Relaxed structures from a DFT study of Rh on In's site in In3AlAs4 (P-43m)

They can include metastable forms and reference structures, such as a clean host or a free molecule. Learned potentials proposed many of the starting structures, and made any amorphous part.

A periodic cell (Al12As48In35Rh, charge +1, atomic moments summing to 0.7 μB), relaxed in r2SCAN+rVV10:
96
Lattice="5.9727 11.9455 5.9727 5.9727 5.9727 -11.9455 -5.9727 11.9455 -5.9727" pbc="T T T"
As 1.266 19.52 -16.338
In 0.003 14.938 -14.933
In 2.936 17.98 -14.915
As 1.434 16.486 -13.371
As 4.497 25.29 -13.38
In 2.955 20.888 -11.965
Al 5.96 23.888 -11.955
Al 5.919 6.026 -11.912
In 3.016 8.978 -11.934
Al 0 11.952 -11.942
In 3.004 14.936 -11.942
Al 0.048 17.918 -11.924
Al 5.972 17.923 -11.94
As 4.705 10.447 -10.461
As 1.45 13.364 -10.511
As 7.393 13.391 -10.522
As -1.415 16.495 -10.521
As 4.547 16.501 -10.508
As 1.439 19.35 -10.486
As 4.52 22.465 -10.535
In 3.042 6.036 -8.967
In -0.002 8.975 -8.961
Rh 5.886 8.976 -8.958
In 3.028 11.918 -8.961
In 8.897 11.905 -8.979
In 5.974 14.943 -8.955
In 8.947 17.93 -8.968
In 5.972 20.913 -8.96
In 2.982 23.897 -8.959
In 0.003 14.933 -8.936
In 3.002 17.923 -8.935
In 0.005 20.911 -8.941
As 4.73 7.497 -7.467
As 7.254 10.35 -7.538
As 1.432 10.529 -7.403
As -1.471 13.388 -7.372
As 4.543 13.381 -7.405
As 1.427 16.503 -7.385
As 7.402 16.504 -7.401
As 4.553 19.365 -7.384
As 1.431 22.473 -7.395
As 7.419 22.485 -7.397
As 4.547 25.326 -7.406
In 2.995 3 -5.98
Al 0.01 5.987 -5.995
In -2.998 8.977 -5.98
In 3.026 8.983 -6.004
Al 5.93 11.903 -6.005
Al -0.008 11.962 -5.968
In 2.984 14.939 -5.964
In 8.944 14.931 -5.98
Al -0.002 17.935 -5.956
Al 5.987 17.933 -5.968
In 2.983 20.918 -5.962
In -3.033 14.969 -5.938
As 1.451 7.418 -4.575
As 7.395 13.334 -4.586
As 4.542 10.517 -4.526
As -1.47 10.562 -4.542
As 1.426 13.381 -4.542
As -1.433 16.496 -4.538
As 4.552 16.505 -4.55
As 10.51 16.489 -4.543
As 1.422 19.371 -4.524
As 7.418 19.375 -4.539
As 4.539 22.481 -4.536
In 3.003 5.993 -2.996
In 0.005 8.994 -3.007
In 2.986 11.97 -2.977
In -0.001 14.94 -2.983
In 5.995 14.942 -3.016
In 2.986 17.929 -2.986
In -0.032 20.916 -2.963
In 2.967 23.904 -2.985
As 1.431 4.56 -1.454
As 7.441 16.523 -1.453
As -1.424 7.411 -1.447
As 4.545 7.409 -1.418
As 1.432 10.529 -1.424
As -1.426 13.381 -1.427
As 4.564 13.398 -1.437
As 1.427 16.499 -1.433
As 4.541 19.366 -1.433
As 1.4 22.508 -1.392
Al 0.026 5.993 -0.027
In 2.993 8.97 0.004
Al 5.976 11.956 -0.004
In 2.993 14.948 -0.011
As 4.545 10.536 1.431
As 1.43 13.393 1.419
As 7.403 13.39 1.416
As 4.554 16.509 1.409
As 1.414 19.356 1.412
In 5.974 14.947 2.965
In 2.988 17.937 2.962
As 4.538 13.4 4.526

A periodic cell (Al6As24In17Rh, charge +2), relaxed in HSE06:
48
Lattice="-5.9727 -5.9727 5.9727 -5.9727 5.9727 5.9727 -5.9727 0 -11.9455" pbc="T T T"
As -7.286 1.575 -7.53
In -8.974 -2.943 -5.977
Al -11.881 -0.019 -5.956
Al -5.905 0.045 -6.006
In -8.945 3.029 -5.967
As -7.383 -1.395 -4.597
As -10.492 1.434 -4.546
As -4.545 1.458 -4.525
As -10.647 -4.383 -4.399
As -13.234 -1.573 -4.411
Rh -11.954 -2.975 -2.976
In -8.954 -0.027 -3.026
In -2.985 -0.006 -2.989
In -11.941 2.999 -2.987
In -5.987 2.987 -2.951
In -14.922 -0.027 -2.944
As -10.656 -1.57 -1.562
As -16.507 -1.387 -1.37
As -4.543 -1.437 -1.446
As -13.393 1.443 -1.422
As -7.432 1.395 -1.431
As -10.504 4.534 -1.421
In -8.955 -3.031 -0.022
Al -12.007 -0.018 -0.019
Al -5.976 -0.013 -0.013
Al -0.07 0.049 0.036
In -8.943 2.971 0.017
As -7.42 -1.439 1.397
As -10.506 1.375 1.39
As -4.574 1.435 1.442
As -7.395 4.533 1.448
As -13.396 -1.4 1.465
In -5.948 -2.994 2.943
In -2.954 0.032 2.937
In -11.923 2.983 2.933
In -14.96 0.04 3.038
In -8.953 -0.024 2.986
In -5.982 2.988 3.036
As -7.396 -4.514 4.521
As -4.524 -1.407 4.511
As -13.334 1.437 4.531
As -10.495 -1.435 4.572
As -7.398 1.378 4.579
In -8.969 2.97 5.949
In -8.958 -3.03 5.988
Al -11.94 -0.014 5.987
As -10.474 1.39 7.399
As -7.412 4.53 7.395

A periodic cell (Al6As24In17Rh, charge +1, net moment 1 μB), relaxed in HSE06:
48
Lattice="-5.9727 -5.9727 5.9727 -5.9727 5.9727 5.9727 -5.9727 0 -11.9455" pbc="T T T"
In -8.866 0.092 -8.994
As -7.276 1.623 -7.466
In -8.96 -2.967 -6.021
Al -11.877 -0.04 -5.969
Al -5.943 0.059 -5.97
In -8.954 3.01 -5.931
As -7.414 -1.407 -4.584
As -10.651 -4.375 -4.508
As -13.193 -1.611 -4.454
As -10.508 1.417 -4.53
As -4.555 1.454 -4.497
Rh -11.913 -3.007 -2.981
In -14.862 -0.089 -2.982
In -9.021 -0.084 -2.987
In -2.986 -0.017 -2.991
In -11.944 3.002 -2.987
In -6.017 2.99 -2.942
As -10.705 -1.576 -1.482
As -16.479 -1.42 -1.399
As -4.544 -1.443 -1.433
As -13.375 1.418 -1.439
As -7.458 1.377 -1.435
As -10.531 4.562 -1.414
In -8.981 -3.008 0.008
Al -12.006 -0.018 0.022
Al -5.975 -0.007 -0.009
In -8.961 2.981 -0.001
As -7.412 -1.43 1.413
As -10.517 1.402 1.409
As -4.547 1.438 1.421
As -7.396 4.523 1.437
As -13.431 -1.383 1.497
In -5.922 -2.983 2.939
In -8.958 -0.008 2.991
In -15.022 0.093 3.014
In -11.949 2.99 2.958
In -5.967 2.972 3.015
As -7.386 -4.521 4.49
As -4.483 -1.384 4.48
As -13.371 1.445 4.548
As -10.505 -1.433 4.566
As -7.389 1.384 4.581
Al -6.001 -5.933 5.949
In -8.931 -3.016 5.963
Al -11.945 -0.005 5.984
In -8.955 2.976 5.97
As -10.455 1.374 7.408
As -7.385 4.557 7.383

A periodic cell (Al6As24In17Rh, net moment 2 μB), relaxed in HSE06 with forces of up to 0.10 eV/Å left:
48
Lattice="-5.9727 -5.9727 5.9727 -5.9727 5.9727 5.9727 -5.9727 0 -11.9455" pbc="T T T"
In -8.856 0.032 -8.954
As -7.215 1.505 -7.468
Al -11.887 0.01 -5.974
In -8.864 2.971 -5.986
Al -11.933 5.961 -5.98
In -9.032 -3.002 -5.942
Al -5.965 -0.015 -5.941
As -10.472 1.446 -4.55
As -10.685 -4.461 -4.45
As -13.157 -1.512 -4.455
As -7.439 -1.442 -4.536
As -4.551 1.429 -4.509
Rh -11.941 -2.993 -2.975
In -5.991 -3.001 -2.983
In -14.842 -0.053 -2.994
In -9.023 -0.055 -2.963
In -2.977 -0.007 -2.979
In -11.933 2.982 -2.976
In -5.979 2.985 -2.941
As -10.717 -1.514 -1.501
As -16.43 -1.437 -1.414
As -4.544 -1.442 -1.43
As -13.396 1.449 -1.402
As -7.424 1.386 -1.42
As -10.512 4.523 -1.391
In -9.032 -2.986 -0.037
Al -11.983 0.008 0.022
Al -5.958 -0.006 0.012
In -8.941 2.965 0.022
As -7.419 -1.449 1.403
As -10.51 1.41 1.443
As -4.5 1.423 1.438
As -13.388 -1.402 1.486
As -7.383 4.526 1.45
In -5.94 -2.99 2.96
In -15.012 0.034 2.999
In -8.946 -0.02 2.996
In -5.929 2.977 3.003
As -7.372 -4.545 4.527
As -4.509 -1.402 4.51
As -7.382 1.412 4.548
As -10.48 -1.444 4.588
As -13.395 1.422 4.556
In -8.865 -2.987 6.022
Al -11.943 -0.007 5.986
In -8.957 2.967 5.963
As -10.471 1.388 7.409
As -7.383 4.52 7.384

A periodic cell (Al6As24In17Rh, charge -1, net moment 3 μB), relaxed in HSE06:
48
Lattice="-5.9727 -5.9727 5.9727 -5.9727 5.9727 5.9727 -5.9727 0 -11.9455" pbc="T T T"
In -8.904 0.022 -8.916
As -7.29 1.512 -7.486
As -10.493 -1.428 -7.391
Al -5.983 0.018 -5.99
In -8.906 2.945 -5.998
Al -11.915 -5.952 -5.933
In -8.991 -3.028 -5.931
Al -11.94 -0.034 -5.929
As -7.41 -1.43 -4.548
As -10.491 1.426 -4.538
As -4.532 1.427 -4.537
As -13.367 4.537 -4.533
As -10.61 -4.455 -4.436
As -13.26 -1.529 -4.444
Rh -11.937 -2.989 -2.974
In -14.874 -0.052 -2.997
In -8.993 -0.051 -2.958
In -2.977 -0.002 -2.978
In -11.934 2.975 -2.976
In -5.969 2.984 -2.981
As -10.61 -1.527 -1.51
As -16.46 -1.426 -1.403
As -4.536 -1.442 -1.424
As -13.377 1.426 -1.415
As -7.403 1.409 -1.433
As -10.502 4.54 -1.42
In -8.991 -2.968 -0.034
Al -11.929 -0.035 -0.023
Al -5.962 0.002 0.017
In -8.948 2.973 0.004
As -13.377 -1.429 1.438
As -7.402 -1.447 1.429
As -10.508 1.413 1.433
As -4.513 1.423 1.447
As -7.388 4.529 1.445
In -5.954 -2.99 2.999
In -14.965 0.024 2.96
In -8.947 -0.01 2.996
In -11.953 2.98 2.981
In -5.94 2.982 3.011
As -13.382 1.422 4.546
As -7.392 -4.547 4.555
As -10.496 -1.445 4.564
As -7.385 1.414 4.559
In -8.906 -2.968 6.023
Al -11.937 0.001 5.978
In -8.948 2.973 5.984
As -10.493 1.41 7.424

A periodic cell (Al6As24In17Rh, charge -2, net moment 2 μB), relaxed in HSE06 with forces of up to 0.10 eV/Å left:
48
Lattice="-5.9727 -5.9727 5.9727 -5.9727 5.9727 5.9727 -5.9727 0 -11.9455" pbc="T T T"
In -8.851 0.055 -8.895
As -7.191 1.585 -7.568
As -10.483 -1.407 -7.404
As -10.451 4.489 -7.432
Al -6.045 0.035 -6.004
In -8.852 2.903 -6.033
In -9.036 -3.05 -5.935
Al -11.953 -0.062 -5.906
As -10.485 1.429 -4.554
As -10.667 -4.546 -4.542
As -7.468 -1.423 -4.54
As -4.561 1.417 -4.538
As -13.156 -1.608 -4.377
Rh -11.677 -2.99 -2.973
In -6.028 -2.954 -2.962
In -14.818 -0.094 -3.038
In -2.989 0.005 -2.987
In -11.936 2.966 -2.988
In -5.975 2.99 -2.969
In -9.052 -0.057 -2.917
As -10.679 -1.435 -1.402
As -4.544 -1.431 -1.412
As -13.388 1.435 -1.417
As -7.414 1.413 -1.426
As -10.532 4.547 -1.411
In -9.042 -2.934 -0.026
Al -5.968 0.011 0.026
In -8.965 2.983 0.003
Al -11.949 0.042 0.058
As -7.405 -1.445 1.438
As -4.484 1.41 1.427
As -7.394 4.525 1.445
As -13.391 -1.429 1.455
As -10.517 1.472 1.495
In -15.02 0.028 2.931
In -5.942 -2.987 3.001
In -8.955 -0.006 3.008
In -5.929 2.945 2.983
As -7.392 -4.556 4.541
As -13.438 1.433 4.548
As -10.494 -1.446 4.581
As -7.382 1.407 4.564
Al -5.93 5.91 5.923
Al -11.958 0.013 5.969
In -8.958 2.962 5.986
In -8.852 -2.94 6.053
As -10.493 1.393 7.426
As -7.397 4.53 7.396

A periodic cell (Al6As24In17Rh, charge +4), relaxed in HSE06:
48
Lattice="-5.9727 -5.9727 5.9727 -5.9727 5.9727 5.9727 -5.9727 0 -11.9455" pbc="T T T"
As -7.243 1.589 -7.523
As -10.5 -1.406 -7.41
Al -5.873 0.035 -6.004
In -8.978 3.03 -5.994
In -8.93 -2.938 -5.95
Al -11.874 -0.019 -5.934
As -7.346 -1.384 -4.59
As -10.475 1.423 -4.539
As -4.542 1.492 -4.546
As -13.369 4.529 -4.532
As -10.689 -4.36 -4.411
As -13.224 -1.571 -4.395
Rh -11.956 -2.977 -2.977
In -8.936 -0.03 -3.032
In -2.985 -0.003 -2.992
In -11.939 2.96 -2.992
In -5.991 2.981 -2.958
In -14.943 -0.032 -2.932
As -10.668 -1.568 -1.578
As -4.538 -1.426 -1.435
As -13.406 1.435 -1.43
As -7.418 1.388 -1.426
As -10.51 4.526 -1.441
In -8.941 -3.016 -0.031
Al -12.009 -0.016 -0.036
Al -5.968 -0.009 -0.002
Al -0.098 0.05 0.03
In -8.949 2.953 0.006
As -13.392 -1.396 1.44
As -7.411 -1.434 1.399
As -10.514 1.357 1.384
As -7.398 4.538 1.437
As -4.577 1.446 1.455
In -2.986 0.01 2.932
In -11.902 2.978 2.945
In -5.945 -2.995 2.952
In -14.935 0.024 3.036
In -8.957 -0.021 2.987
In -6.003 2.978 3.031
As -7.402 -4.48 4.537
As -13.332 1.448 4.518
As -10.504 -1.427 4.572
As -7.391 1.358 4.589
As -4.598 4.595 4.599
In -8.977 -3.018 5.992
Al -11.951 -0.011 5.978
In -8.97 2.955 5.962
As -10.489 1.384 7.399

A periodic cell (Al6As24In17Rh, charge -4), relaxed in HSE06:
48
Lattice="-5.9727 -5.9727 5.9727 -5.9727 5.9727 5.9727 -5.9727 0 -11.9455" pbc="T T T"
As -7.395 -1.416 -10.504
In -8.869 0.041 -8.825
As -7.163 1.546 -7.558
As -10.505 -1.434 -7.361
In -8.843 2.857 -6.073
Al -6.075 -0.006 -5.991
In -9.069 -3.111 -5.876
Al -11.984 -0.025 -5.926
As -10.493 1.428 -4.558
As -4.549 1.405 -4.572
As -7.479 -1.455 -4.519
As -10.743 -4.438 -4.397
As -13.17 -1.549 -4.423
In -14.82 -0.067 -3.074
Rh -11.933 -2.958 -2.995
In -6.03 -2.977 -2.964
In -2.987 0.016 -2.988
In -11.943 2.951 -2.986
In -9.068 -0.071 -2.901
As -16.406 -1.456 -1.454
As -10.719 -1.547 -1.547
As -4.554 -1.42 -1.416
As -13.39 1.429 -1.413
As -7.388 1.434 -1.448
As -10.524 4.56 -1.437
In -9.059 -2.894 -0.077
Al -17.818 -0.014 0.017
Al -11.9 -0.022 -0.04
Al -5.962 0.042 0.037
In -8.963 2.992 -0.026
As -13.381 -1.44 1.386
As -7.409 -1.422 1.434
As -4.459 1.425 1.441
As -7.392 4.55 1.418
As -10.525 1.467 1.452
In -11.938 -2.967 2.949
In -15.016 0.036 2.854
In -5.977 -2.967 3.026
In -8.955 0.034 2.992
In -5.912 2.996 2.964
As -10.509 -1.421 4.546
As -13.455 1.424 4.532
As -7.383 1.469 4.529
As -7.394 -4.573 4.57
Al -11.956 0.042 5.94
In -8.853 -2.896 6.044
In -8.954 2.994 5.996
As -10.529 1.436 7.42

A periodic cell (Al6As24In17Rh, charge -3, net moment 1 μB), relaxed in HSE06:
48
Lattice="-5.9727 -5.9727 5.9727 -5.9727 5.9727 5.9727 -5.9727 0 -11.9455" pbc="T T T"
In -8.835 0.04 -8.862
As -7.167 1.537 -7.525
As -10.502 -1.415 -7.406
Al -6.091 -0.011 -5.959
In -8.823 2.884 -6.035
In -9.082 -3.071 -5.911
Al -11.961 -0.015 -5.944
As -10.484 1.44 -4.56
As -13.356 4.54 -4.554
As -10.719 -4.498 -4.483
As -7.501 -1.462 -4.5
As -4.572 1.411 -4.543
As -13.093 -1.561 -4.415
In -14.777 -0.085 -3.065
Rh -11.818 -2.997 -2.97
In -2.988 0.014 -2.989
In -11.936 2.96 -2.985
In -6.043 -2.977 -2.946
In -9.075 -0.052 -2.902
As -16.382 -1.473 -1.468
As -10.726 -1.469 -1.48
As -4.55 -1.427 -1.417
As -13.392 1.445 -1.408
As -7.399 1.427 -1.43
As -10.542 4.549 -1.401
In -9.088 -2.918 -0.06
Al -17.83 -0.05 -0.036
Al -11.931 0.025 0.024
Al -5.956 0.029 0.031
In -8.962 2.986 -0.002
As -13.386 -1.418 1.448
As -7.414 -1.44 1.416
As -4.446 1.417 1.429
As -7.388 4.54 1.433
As -10.522 1.473 1.486
In -15.047 0.033 2.915
In -11.936 -2.963 2.998
In -5.953 -2.982 2.99
In -8.945 0.011 2.996
In -5.896 2.978 2.959
As -7.379 -4.566 4.543
As -7.374 1.456 4.523
As -10.479 -1.431 4.578
As -13.459 1.421 4.556
Al -11.954 0.024 5.96
In -8.951 2.979 5.982
In -8.809 -2.913 6.058
As -10.491 1.404 7.417

A periodic cell (Al6As24In17Rh, charge +3, net moment 1 μB), relaxed in HSE06:
48
Lattice="-5.9727 -5.9727 5.9727 -5.9727 5.9727 5.9727 -5.9727 0 -11.9455" pbc="T T T"
As -7.265 1.577 -7.527
As -10.55 4.586 -7.342
In -8.954 -2.943 -5.97
Al -11.88 -0.018 -5.95
Al -5.892 0.038 -6.003
In -8.961 3.026 -5.973
As -7.366 -1.394 -4.595
As -10.489 1.423 -4.54
As -4.546 1.472 -4.537
As -10.669 -4.377 -4.405
As -13.228 -1.57 -4.407
Rh -11.956 -2.976 -2.977
In -8.942 -0.029 -3.027
In -2.985 -0.001 -2.991
In -11.94 2.984 -2.989
In -5.988 2.984 -2.953
In -14.936 -0.028 -2.939
As -10.664 -1.569 -1.566
As -4.541 -1.428 -1.441
As -13.393 1.435 -1.426
As -7.424 1.393 -1.427
As -10.507 4.533 -1.431
In -8.945 -3.025 -0.023
Al -12.005 -0.017 -0.021
Al -5.971 -0.01 -0.008
Al -0.082 0.046 0.031
In -8.943 2.967 0.012
As -7.412 -1.434 1.398
As -10.508 1.371 1.387
As -4.577 1.44 1.45
As -7.395 4.539 1.442
As -13.391 -1.403 1.453
In -5.946 -2.994 2.946
In -2.97 0.022 2.938
In -11.912 2.984 2.939
In -14.948 0.031 3.033
In -8.955 -0.021 2.986
In -5.992 2.987 3.033
As -7.397 -4.5 4.53
As -4.529 -1.409 4.523
As -13.333 1.442 4.522
As -10.502 -1.429 4.572
As -7.394 1.372 4.583
In -8.971 -3.025 5.987
Al -11.946 -0.011 5.982
In -8.972 2.965 5.953
As -10.482 1.388 7.397
As -7.406 4.531 7.403

A periodic cell (Al6As24In17Rh), relaxed in HSE06:
48
Lattice="-5.9727 -5.9727 5.9727 -5.9727 5.9727 5.9727 -5.9727 0 -11.9455" pbc="T T T"
In -8.828 0.085 -8.99
As -7.182 1.661 -7.596
As -10.441 -1.38 -7.458
As -10.471 4.481 -7.429
In -9.022 -3.001 -5.973
Al -5.966 0.071 -6.014
In -8.856 2.98 -6.003
Al -11.861 -0.077 -5.911
As -10.73 -4.52 -4.593
As -7.455 -1.384 -4.582
As -10.456 1.437 -4.55
As -4.568 1.446 -4.509
As -13.12 -1.676 -4.352
Rh -11.633 -2.992 -2.966
In -6.022 -2.938 -2.98
In -14.808 -0.117 -2.983
In -2.997 -0.01 -2.994
In -11.937 2.976 -2.993
In -9.059 -0.083 -2.938
In -6.005 2.983 -2.926
As -10.771 -1.442 -1.361
As -4.542 -1.44 -1.416
As -13.386 1.438 -1.407
As -7.454 1.377 -1.418
As -10.531 4.542 -1.413
In -9.03 -2.963 -0.008
Al -5.976 -0.014 0.01
In -8.964 2.981 0.015
Al -11.992 0.079 0.119
As -7.418 -1.442 1.431
As -4.521 1.412 1.418
As -13.412 -1.394 1.508
As -10.506 1.467 1.505
As -7.395 4.513 1.456
In -5.923 -2.988 2.961
In -8.958 -0.023 3.026
In -15.055 0.073 2.971
In -5.959 2.918 3.004
As -7.386 -4.544 4.498
As -13.423 1.446 4.546
As -10.486 -1.462 4.607
As -7.376 1.353 4.612
Al -5.98 5.901 5.876
In -8.859 -3.008 6.034
Al -11.956 -0.002 5.986
In -8.969 2.943 5.979
As -10.456 1.353 7.435
As -7.39 4.516 7.371

A periodic cell (Al6As24In17Rh, charge -2), relaxed in HSE06:
48
Lattice="-5.9727 -5.9727 5.9727 -5.9727 5.9727 5.9727 -5.9727 0 -11.9455" pbc="T T T"
In -8.792 0.058 -8.895
As -7.107 1.515 -7.494
Al -11.919 0.018 -5.982
In -8.784 2.907 -6.029
In -9.118 -3.051 -5.918
Al -6.073 -0.04 -5.919
As -10.461 1.457 -4.57
As -10.768 -4.541 -4.521
As -7.523 -1.474 -4.488
As -4.587 1.414 -4.515
As -13.023 -1.536 -4.441
In -14.746 -0.099 -3.053
Rh -11.765 -2.999 -2.975
In -2.991 0.009 -2.987
In -11.935 2.964 -2.985
In -6.05 -2.985 -2.938
In -9.103 -0.061 -2.902
In -5.973 3.003 -2.936
As -16.362 -1.489 -1.476
As -10.796 -1.437 -1.436
As -4.553 -1.434 -1.422
As -7.42 1.399 -1.419
As -13.411 1.46 -1.394
As -10.547 4.528 -1.379
In -9.118 -2.937 -0.057
Al -5.953 0.015 0.029
In -8.958 2.974 0.013
Al -11.979 0.062 0.078
As -7.426 -1.454 1.402
As -4.437 1.417 1.423
As -7.389 4.532 1.442
As -13.4 -1.403 1.497
As -10.519 1.469 1.503
In -5.935 -2.986 2.961
In -15.085 0.037 2.953
In -8.944 -0.01 3.001
In -5.892 2.97 2.955
As -7.366 -4.561 4.519
As -4.51 -1.393 4.5
As -7.376 1.452 4.515
As -10.465 -1.444 4.602
As -13.467 1.419 4.566
Al -5.914 5.883 5.893
Al -11.957 0.01 5.97
In -8.963 2.963 5.971
In -8.773 -2.933 6.065
As -10.469 1.374 7.417
As -7.385 4.518 7.374

A periodic cell (Al6As24In17Rh, charge -2), relaxed in HSE06 with forces of up to 0.10 eV/Å left:
48
Lattice="-5.9727 -5.9727 5.9727 -5.9727 5.9727 5.9727 -5.9727 0 -11.9455" pbc="T T T"
In -8.831 0.052 -8.903
As -7.175 1.562 -7.543
As -10.485 -1.404 -7.425
Al -6.064 0.016 -5.977
In -8.833 2.906 -6.025
In -9.068 -3.046 -5.929
Al -11.946 -0.041 -5.93
As -10.481 1.436 -4.554
As -10.693 -4.553 -4.535
As -7.489 -1.436 -4.521
As -4.576 1.414 -4.523
As -13.123 -1.582 -4.403
In -14.794 -0.087 -3.05
Rh -11.681 -2.994 -2.972
In -2.987 0.004 -2.988
In -11.937 2.963 -2.981
In -5.981 2.993 -2.952
In -6.044 -2.965 -2.947
In -9.074 -0.061 -2.908
As -16.393 -1.485 -1.472
As -10.718 -1.432 -1.398
As -4.544 -1.434 -1.418
As -13.402 1.444 -1.407
As -7.422 1.408 -1.417
As -10.542 4.538 -1.392
In -9.074 -2.934 -0.026
Al -5.96 0.009 0.022
In -8.965 2.979 0.015
Al -11.965 0.052 0.073
As -7.413 -1.445 1.425
As -4.46 1.412 1.415
As -7.385 4.527 1.443
As -13.401 -1.422 1.476
As -10.523 1.472 1.506
In -15.047 0.028 2.949
In -5.939 -2.985 2.977
In -8.95 -0.007 3.006
In -5.904 2.954 2.964
As -7.377 -4.558 4.526
As -7.366 1.421 4.54
As -10.486 -1.446 4.584
As -13.454 1.43 4.561
Al -5.914 5.899 5.908
In -8.821 -2.936 6.045
Al -11.957 0.013 5.969
In -8.949 2.962 5.971
As -10.481 1.395 7.413
As -7.386 4.524 7.386

A periodic cell (Al6As24In17Rh, charge -1, net moment 1 μB), relaxed in HSE06:
48
Lattice="-5.9727 -5.9727 5.9727 -5.9727 5.9727 5.9727 -5.9727 0 -11.9455" pbc="T T T"
In -8.817 0.068 -8.931
As -7.14 1.576 -7.554
As -10.47 -1.39 -7.447
Al -6.028 0.016 -5.975
In -8.815 2.933 -6.028
In -9.07 -3.025 -5.944
Al -11.898 -0.029 -5.941
As -10.737 -4.559 -4.571
As -10.459 1.45 -4.564
As -7.488 -1.428 -4.535
As -4.58 1.427 -4.517
As -13.074 -1.59 -4.394
Rh -11.64 -2.99 -2.978
In -6.039 -2.96 -2.957
In -14.784 -0.103 -3.021
In -2.999 0.001 -2.99
In -11.936 2.972 -2.992
In -9.074 -0.059 -2.922
In -5.985 2.993 -2.933
As -16.402 -1.493 -1.469
As -10.767 -1.409 -1.389
As -4.549 -1.437 -1.418
As -7.433 1.393 -1.417
As -13.403 1.455 -1.402
As -10.54 4.532 -1.395
In -9.077 -2.946 -0.031
Al -5.965 0 0.021
In -8.961 2.978 0.015
Al -11.99 0.083 0.103
As -7.423 -1.451 1.418
As -4.478 1.413 1.423
As -13.404 -1.404 1.495
As -10.513 1.472 1.509
As -7.395 4.523 1.452
In -5.933 -2.99 2.967
In -15.063 0.042 2.962
In -8.953 -0.019 3.015
In -5.928 2.942 2.978
As -7.382 -4.554 4.514
As -10.476 -1.454 4.607
As -13.449 1.433 4.556
As -7.377 1.402 4.561
Al -5.958 5.877 5.879
Al -11.959 0.003 5.978
In -8.969 2.95 5.973
In -8.814 -2.965 6.059
As -10.469 1.366 7.425
As -7.398 4.514 7.377

A periodic cell (Al6As24In17Rh, charge +2), relaxed in DD-RSH-CAM:
48
Lattice="-5.9727 -5.9727 5.9727 -5.9727 5.9727 5.9727 -5.9727 0 -11.9455" pbc="T T T"
As -7.277 1.579 -7.539
In -8.977 -2.935 -5.967
Al -11.873 -0.02 -5.951
Al -5.895 0.053 -6.012
In -8.94 3.037 -5.978
As -7.374 -1.384 -4.604
As -10.484 1.44 -4.553
As -4.546 1.461 -4.522
As -10.656 -4.375 -4.391
As -13.221 -1.578 -4.404
Rh -11.955 -2.977 -2.975
In -8.96 -0.033 -3.032
In -2.984 -0.007 -2.989
In -11.942 2.993 -2.986
In -14.918 -0.035 -2.938
In -5.989 2.99 -2.947
As -10.668 -1.576 -1.57
As -16.516 -1.377 -1.363
As -4.545 -1.44 -1.445
As -13.402 1.447 -1.416
As -7.436 1.388 -1.434
As -10.505 4.531 -1.423
In -8.959 -3.037 -0.031
Al -12.015 -0.021 -0.024
Al -5.979 -0.016 -0.016
Al -0.079 0.057 0.043
In -8.944 2.969 0.015
As -7.425 -1.441 1.392
As -10.511 1.368 1.383
As -4.585 1.433 1.441
As -7.393 4.531 1.447
As -13.4 -1.395 1.466
In -5.946 -2.99 2.94
In -2.954 0.038 2.93
In -11.922 2.984 2.928
In -14.963 0.046 3.043
In -8.954 -0.024 2.985
In -5.984 2.988 3.041
As -7.394 -4.511 4.519
As -4.519 -1.401 4.511
As -13.325 1.434 4.531
As -10.489 -1.437 4.578
As -7.393 1.37 4.585
In -8.954 -3.036 5.998
Al -11.936 -0.017 5.989
In -8.967 2.967 5.952
As -10.47 1.383 7.403
As -7.409 4.528 7.397

A periodic cell (Al6As24In17Rh, charge +1, net moment 1 μB), relaxed in DD-RSH-CAM:
48
Lattice="-5.9727 -5.9727 5.9727 -5.9727 5.9727 5.9727 -5.9727 0 -11.9455" pbc="T T T"
In -8.862 0.098 -8.996
As -10.451 -1.379 -7.465
As -7.266 1.633 -7.465
In -8.962 -2.962 -6.012
Al -11.871 -0.042 -5.964
Al -5.936 0.063 -5.978
In -8.952 3.018 -5.94
As -7.408 -1.397 -4.589
As -10.663 -4.372 -4.517
As -13.186 -1.617 -4.457
As -10.501 1.42 -4.535
As -4.556 1.456 -4.5
Rh -11.907 -3.004 -2.98
In -14.856 -0.095 -2.977
In -9.029 -0.093 -2.989
In -2.986 -0.015 -2.991
In -11.943 2.999 -2.988
In -6.018 2.991 -2.941
As -10.717 -1.577 -1.472
As -16.487 -1.414 -1.4
As -4.543 -1.443 -1.432
As -13.379 1.422 -1.435
As -7.461 1.369 -1.439
As -10.529 4.561 -1.418
In -8.982 -3.01 0
Al -12.011 -0.015 0.023
Al -5.978 -0.01 -0.011
In -8.962 2.979 -0.003
As -7.413 -1.433 1.41
As -10.521 1.401 1.409
As -4.552 1.432 1.421
As -7.396 4.523 1.437
As -13.432 -1.38 1.498
In -5.92 -2.982 2.94
In -8.957 -0.009 2.991
In -15.027 0.101 3.01
In -11.949 2.992 2.957
In -5.969 2.97 3.016
As -7.385 -4.521 4.492
As -13.368 1.441 4.545
As -10.502 -1.435 4.57
As -7.386 1.378 4.586
Al -6.005 -5.932 5.952
In -8.93 -3.021 5.971
Al -11.943 -0.006 5.985
In -8.954 2.972 5.973
As -10.452 1.366 7.413
As -7.386 4.556 7.385
